Calculated properties

| Crystal | System | Functional | Remark | Activation energy of the vacancy hop relative to Ti's own (barrier difference less binding) [eV] |
|---|---|---|---|---|
| substitutional boron on an titanium site in a-Ti35Al15N50 | mean of the per-site values | RPBE on r²SCAN geometries | not checked against measurements; a learned potential made the glass; some hops differ from the host atom's; only 1 site gave a value; sites were chosen for an easy hop of the host's atom | 1.03 |
| substitutional bismuth on an titanium site in a-TiB2 | mean of the per-site values | DFT-r2SCAN | not checked against measurements; a learned potential made the glass; some hops differ from the host atom's; only 2 sites gave a value; sites were chosen for an easy hop of the host's atom | -0.89 |
| substitutional hafnium on an titanium site in a-Ru50Ti50 | mean of the per-site values | RPBE on r²SCAN geometries | the same calculation in r2SCAN missed its lab check; a learned potential made the glass; some hops don't start from their lowest state; only 1 site gave a value; sites were chosen for an easy hop of the host's atom | -0.43 |